Computed values

Within PBEsol ΔSCF on r²SCAN+rVV10 geometries, a surface Hf atom (bonded to 6 O, and to N of the adsorbate; 1.6 Å below the adsorbate-free surface's top heavy atom) beside the adsorbed product of the step O-Ta(NMe2)4* + H2O → O-Ta(NMe2)3(OH)* + HNMe2 (earlier: Ta(NMe2)5 binds at O-H and loses NMe2 as HNMe2) on hydroxylated monoclinic HfO2(-111), with 2.3 terminal OH and 2.3 bridging OH per nm² (coverage 0.76 per nm²) (remark: its lab check passed, but had no case like this; its calibration, in a metal, may not carry over; the product may have lower forms; less sure for a transition metal in a compound) is found to have a BE(Hf 4f7/2) relative to E_vac of the surface prior to adsorption (single-line experimental calibration) of 20.87 eV.